At the one-shot HSE06 on r²SCAN+rVV10 orbitals and geometries level, an unsupported 8-cation-layer ZrO<sub>2</sub> (112) slab cleaved from the tetragonal P42/nmc phase (indexed on a 3.6 × 3.6 × 5.2 Å cell, with 1 HF taken up on each face per 37 Å² cell) (remark: not checked against measurements; it may have no barrier to the lower form; only metastable) shows a surface energy σ (mean of both faces, relative to the crystal and free HF at 0 K) of 0.37 J/m^2, an energy with respect to the bulk monoclinic (P21/c) phase and isolated HF at 0 K of 203.8 meV per cation and a ΔE per adsorbed HF with respect to the clean film (negative when adsorption is favored) of -2.849 eV.